compound	space group	case	functional	ionization energy [eV]
hexagonal InO3Y(11-20) surface	P63cm	-	r2SCAN	5.95
As4MgSc2Zr(100) surface	I4/mmm	-	r2SCAN	4.44
CsAc3Sb2Te2	R-3m	(0001) surface	r²SCAN+rVV10	1.69
Al2O9Rh4(0001) surface	P-3c1	-	r2SCAN	5.06